Calculated properties

Calculations on gaseous AlH2(hmds) (name: (bis(trimethylsilyl)amido)dihydridoaluminium) with binary-encounter-Bethe (BEB) theory on Hartree-Fock orbitals with an ωB97M-V threshold (remark: this method missed its lab check) yield a maximum total ionisation cross section by electron impact of 28.6 Å².
Calculations on gaseous RuO2F2 (name: difluorodioxoruthenium) with binary-encounter-Bethe (BEB) theory on G0W0 levels//ωB97X-D3(BJ) (remark: not checked against measurements) yield a maximum total ionisation cross section by electron impact of 9.62 Å² and an electron energy at which the ionization cross section peaks of 107 eV.
Calculations on gaseous GaF(OH)2 (name: fluorodihydroxogallium) with binary-encounter-Bethe (BEB) theory on G0W0 levels//ωB97X-D3(BJ) (remark: this method missed its lab check) yield a maximum total ionisation cross section by electron impact of 7.87 Å².
With binary-encounter-Bethe (BEB) theory on Hartree-Fock orbitals with an ωB97M-V threshold, we obtain for gaseous TeCl(NMe2) (name: chloro(dimethylamido)tellurium) (remark: this method missed its lab check) a maximum total ionisation cross section by electron impact of 15.5 Å².
With binary-encounter-Bethe (BEB) theory on G0W0 levels//ωB97X-D3(BJ), we obtain for gaseous InMe(O2CH) (name: (formato)(methyl)indium) (remark: this method missed its lab check) a maximum total ionisation cross section by electron impact of 12.8 Å².
Calculations on gaseous Rh(MeCp)(CO)2 (name: dicarbonyl(methylcyclopentadienyl)rhodium) with binary-encounter-Bethe (BEB) theory on G0W0 levels//ωB97X-D3(BJ) (remark: not checked against measurements) yield a maximum total ionisation cross section by electron impact of 27.1 Å² and an electron energy at which the ionization cross section peaks of 78 eV.
With binary-encounter-Bethe (BEB) theory on G0W0 levels//ωB97X-D3(BJ), we obtain for gaseous SiCl(OMe) (name: chloro(methoxo)silicon) (remark: this method missed its lab check) a maximum total ionisation cross section by electron impact of 11.3 Å².
Calculations on gaseous In(NEtMe)2 (name: bis(ethylmethylamido)indium) with binary-encounter-Bethe (BEB) theory on Hartree-Fock orbitals with an ωB97M-V threshold (remark: this method missed its lab check; its ionization threshold is unsure) yield a maximum total ionisation cross section by electron impact of 25.0 Å².
Calculations on gaseous TiF2Cl (name: chlorodifluorotitanium) with binary-encounter-Bethe (BEB) theory on Hartree-Fock orbitals with an ωB97M-V threshold (remark: not checked against measurements) yield a maximum total ionisation cross section by electron impact of 7.67 Å² and an electron energy at which the ionization cross section peaks of 94 eV.
With binary-encounter-Bethe (BEB) theory on Hartree-Fock orbitals with an ωB97M-V threshold, we obtain for gaseous S(O)H (name: hydridooxosulfur) (remark: this method missed its lab check) a maximum total ionisation cross section by electron impact of 4.77 Å².
Calculations on gaseous AlH(OH) (name: hydrido(hydroxo)aluminium) with binary-encounter-Bethe (BEB) theory on G0W0 levels//ωB97X-D3(BJ) (remark: this method missed its lab check) yield a maximum total ionisation cross section by electron impact of 5.73 Å².
With binary-encounter-Bethe (BEB) theory on G0W0 levels//ωB97X-D3(BJ), we obtain for gaseous As(OMe) (name: methoxoarsenic) (remark: this method missed its lab check) a maximum total ionisation cross section by electron impact of 8.79 Å².